Simulation summary

monoclinic HfO2 (P21/c), Ca on Hf's site next to S on O's site, in its lowest form at each charge by DD-r²SCAN (remark: not checked against measurements) → relaxation volume at charge -2, Fermi level at the top of the valence band 11.8 Å3, relaxation volume in charge state -2 with the Fermi level at the conduction band minimum 9.3 Å3, slope of defect formation energy vs. (001) biaxial tensile strain, charge state -2, Fermi level at VBM -489 meV/%, slope of defect formation energy vs. tensile strain, uniaxial stress along [100], charge -2, Fermi level at the valence band edge -134 meV/%
rutile GeO2, C substitutional on O (C_O), q = -1, S = 1/2, no electron-phonon scattering, defect density 1e20 cm⁻³, orientational average by HSE06 (partly with r²SCAN force constants) + T-matrix and Boltzmann transport (remark: the same calculation in r2SCAN missed its lab check on dopants that give free carriers; leaves out scattering by the defect's spin or reorientation) → κ_L (300 K, defect mass perturbation only) 52.3 W/m·K
a 2-atom Mn cluster on bare tetragonal W2N(001), of the β-Mo2N type, lowest form found, including any reaction with the surface by r²SCAN+rVV10 (remark: this method missed its lab check; it reacts with the surface, and a lower structure may well be missing; the slab's magnetism may be an artefact; its magnetic state differs between methods; the surface is metastable, as it has a lower form) → per-atom dissociation energy of the supported cluster into isolated adatoms 0.00 eV, E_b = (E_slab + n E_atom − E_cluster/slab)/n 3.82 eV
monoclinic Ga2O3, Si substitutional on Ga complexed with a Li substitutional on Ga (Si_Ga–Li_Ga), charge +1, spin 1, on the Ga site with 4 O at a mean 1.84 Å and the Ga site with 4 O at a mean 1.84 Å, about C1 symmetry, nucleus: Si with 4 O at 1.61 to 1.67 Å, part of the defect, 3.52 Å from the atom with the most spin by HSE06 hybrid DFT (remark: the isotropic part lacks core polarization) → ²⁹Si HFC A_xx (principal value of smallest magnitude) 0.27 MHz, intermediate-magnitude principal value of the ²⁹Si hyperfine tensor -0.28 MHz, silicon-29 hyperfine interaction along the principal axis of strongest coupling 0.33 MHz
a-InZnO (In:Zn = 5:1), In atom (bonded to 5 O; 3.75 Å from the defect) at interstitial H (charge -1; as a hydroxyl; nearest metals In at 2.5 Å, In at 2.6 Å, In at 2.6 Å, In at 2.8 Å and In at 2.9 Å) by r2SCAN meta-GGA (remark: such values missed their lab check, which had only other elements; a learned potential made the glass; it may ionize in a larger cell; metals trap two of the electrons, and in HSE06 such forms are almost never as stable as charge +1) → ¹¹⁵In NMR quadrupolar coupling parameter C_Q -234 MHz, η_Q 0.84
gaseous Sn(acac), name: (acetylacetonato)tin by G0W0@ωB97X-D3(BJ)//ωB97X-D3(BJ) (remark: not checked against measurements) → binding energy of the occupied level numbered 13 from the HOMO, degenerate sets counted once 14.9 eV, binding energy of the occupied level numbered 14 from the HOMO, degenerate sets counted once 15.3 eV, binding energy of the occupied level numbered 15 from the HOMO, degenerate sets counted once 15.5 eV, binding energy of the occupied level numbered 16 from the HOMO, degenerate sets counted once 16.5 eV, binding energy of the occupied level numbered 17 from the HOMO, degenerate sets counted once 16.8 eV, binding energy of the occupied level numbered 18 from the HOMO, degenerate sets counted once 18.5 eV
amorphous SiOCN with 11% H (modelled as Si40O40N18C10H14), reaction Si-C + HCl → Si-Cl + H-C of one molecule with one Si-C bond, at the bond with the lowest transition state found by r²SCAN+rVV10 (remark: barely checked against measurements; the glass is a bond-switching model; probably about 0.2 eV too low, to judge by coupled cluster on molecules; a higher saddle may lie on the way) → reaction barrier measured from the molecule's most stable state beside the bond 0.54 eV
H/Ru(0001) (1 ML, fcc hollow), C atom (in C12H31MoN4, which has no bond to the surface; bonded to 3 H and N; C-N 1.48 Å; one of 3 alike) of reacted Mo(NtBu)2(NMe2)2 (turned into C12H31MoN4 (with H from the slab, with no bond to the surface)), surface concentration Γ = 0.63 nm⁻² by RPBE ΔSCF on r²SCAN+rVV10 geometries (remark: its lab check passed, but had no case like this; other products may be lower; a charge-transfer final state, so the main line may lie higher) → C 1s binding energy (referenced to the Fermi level, calibrated to one measured line) 286.55 eV
Si(111), with one F on each top Si atom, after adsorbing 5.2 F per nm², removal of one surface atom as SiF2(g), 1.15 nm² cell by HSE06//r²SCAN+rVV10 (remark: not checked against measurements; a rebuilt layer, which a real surface needn't reach; an upper bound) → ΔE_removal at the most favorable site found, with any ligands drawn from the surface 1.95 eV
an intermediate of the gas-phase ligand exchange TaF5 + In(CH3)3 → Ta(CH3)F4 + In(CH3)2F, singlet, with both the old and the new bonds by ωB97X-D3(BJ) → Ta–F separation for the bond that undergoes scission in the reaction 2.00 Å, MBO of the Ta–F bond that breaks in the reaction 0.64, In–C separation for the bond that undergoes scission in the reaction 2.39 Å, MBO of the In–C bond that breaks in the reaction 0.42, tantalum–carbon distance for the bond that the reaction forms 2.36 Å, Ta-C Mayer bond order (bond formed by the reaction) 0.68
bare, unpassivated (110) GaAs, N atom (in H3N2; bonded to 2 H and N, and to Ga of the surface) of the adsorbed product of the step N2H4 → NHNH2* + H* (N2H4 dissociates at a bond to H), surface concentration Γ = 0.74 nm⁻² by HSE06 ΔSCF on r²SCAN+rVV10 geometries (remark: its lab check passed, but had no case like this; the product may have lower forms) → N 1s core-level binding energy (CLBE, from the surface's pre-adsorption vacuum level, aligned to one measured peak) 405.33 eV
short-circuited TiN(111)/Pca2_1-Hf0.5Zr0.5O2(001)/TiN(111) heterostructure with each electrode terminated by its Ti plane, 8 cation planes thick, ordered alloy, rock-salt TiN strained to fit the film, abrupt single-domain model, polarization counted from cubic fluorite, with W in place of the metal of the electrode's first plane at its top interface, at the bottom electrode by RPBE on r²SCAN+rVV10 geometries (remark: the same calculation in r2SCAN+rVV10 missed its lab check; includes any change in the interface's bonding) → Φ_n(P away from electrode) − Φ_n(P toward electrode) 0.52 eV
amorphous-phase As2Se3, reaction Se-Se + H2O → Se-OH + H-Se of one molecule with one Se-Se bond, selected Se–Se bond, r = 2.36 Å, low TS energy, attacked Se bound to 1 Se and 1 As, leaving Se bound to 1 Se and 1 As at 99° to the bond by rev-vdW-DF2 on r²SCAN+rVV10 geometries (remark: not checked against measurements; a learned potential made the glass) → relative energy ΔE of the reactant complex (free gas + empty glass = 0) -0.17 eV
α-quartz SiO2 (P3221), interstitial B, net spin 0 μB at charge +1 and 1 μB at charge 0, in a metastable form at charge +1 by HISS + one-dimensional multiphonon theory with HSE06 coupling (remark: one charge is never the lowest (negative U); other routes probably dominate; such values missed their lab check badly, and real capture can be far faster) → direct multiphonon electron capture cross-section at 300 K, charge state +1 1.1e-18 cm²
SiO2/4H-SiC(11-20), C atom (bonded to 3 Si at 1.77 to 1.79 Å; 2.1 Å from the defect's centre; 2.0 Å into the 4H-SiC from the interface) at a Si vacancy (charge -2; spin moment 2 μB; 3.8 Å into the 4H-SiC from the interface) in a stack by HSE06 hybrid DFT (remark: one small model of the interface) → carbon partial atomic charge (IAO scheme, ground state) -1.20 e
a-InZnO (In:Zn = 1:1), In atom (bonded to 5 O and 1 H; to 5 O without the defect; 1.92 Å from the defect) at interstitial H (charge -1; as H on metal; nearest metals Zn at 1.7 Å, In at 1.9 Å, Zn at 2.9 Å, Zn at 3.3 Å and Zn at 3.4 Å) by HSE06 on r²SCAN geometries (remark: such values missed their lab check, which had only other elements; a learned potential made the glass; usually not the lowest form at this charge; includes a lasting rearrangement of the glass) → ¹¹⁵In NMR quadrupolar coupling parameter C_Q 265 MHz